We ran r²SCAN on NbTiSr₂O₆ (I4/m) and found that its volume is 13 Å3/atom.